First-principles data

GGA-PBEsol predicts that Cl substituting for Br in hexagonal LaBr3 (space group P63/m) (1 in 18) has a substitutional energy of -0.37 eV.

r2SCAN+D3(BJ)-ATM predicts that sulfur on the carbon site (S_{C}) in rock salt niobium(IV) carbide (space group Fm-3m, #225) (1 in 27) (remark: doubtful) has a substitutional energy of 0.46 eV.

r2SCAN meta-GGA predicts that Pd substituting for Ag (next to 4 Ag, 5 Co and 3 Cu) in Co2Ag2Cu3 (space group Cm) (1 in 10) has a substitutional energy of -0.72 eV.

GGA-PBEsol gives boron on the nitrogen site (B_{N}) (site 1 of 2) in Ti8CN3 (space group P-4m2, #115) (1 in 6) a substitutional energy of 3.97 eV.

HSE06 hybrid DFT gives arsenic on the selenium site (As_{Se}) in Al2MgSe4 (space group I-4, #82) (1 in 20) (remark: doubtful: it includes the strain energy of another functional's geometry) a substitutional energy of 2.17 eV.

HSE06 hybrid DFT gives bismuth on the tin site (Bi_{Sn}) (site 2 of 3) in Sn4Cu3PdLa2 (space group C222, #21) (1 in 12) (remark: doubtful: it includes the strain energy of another functional's geometry) a substitutional energy of 0.23 eV.

GGA-PBEsol predicts that antimony on the tin site (Sb_{Sn}) in Sn2PdZr6 (space group P31m, #157) (1 in 6) has a substitutional energy of -0.61 eV.

DFT-LDA predicts that antimony on the tin site (Sb_{Sn}) (7-fold site) in Sn7Co3 (space group Im-3m, #229) (1 in 28) (remark: doubtful: it includes the strain energy of another functional's geometry) has a substitutional energy of 0.26 eV.

HSE06 hybrid DFT predicts that palladium on the copper site (Pd_{Cu}) (site 2 of 4) in GaCu8Y3 (space group Cm, #8) (1 in 24) (remark: doubtful: it includes the strain energy of another functional's geometry) has a substitutional energy of -1.43 eV.

r2SCAN meta-GGA predicts that iridium on the platinum site (Ir_{Pt}) (4-fold site) in NiPt2Pd3Ge3 (space group Pm, #6) (1 in 8) has a substitutional energy of 0.57 eV.

DFT-LDA gives nitrogen on the oxygen site (N_{O}) in MgHOF (space group Pnma, #62) (1 in 8) (remark: doubtful: it includes the strain energy of another functional's geometry) a substitutional energy of 5.48 eV.

SevenNet-l3i5 (machine-learned potential) predicts that gold on the lithium site (Au_{Li}) (next to 4 Li and 4 Ni) in InNiLi2 (space group F-43m, #216) (1 in 16) has a substitutional energy of -0.54 eV.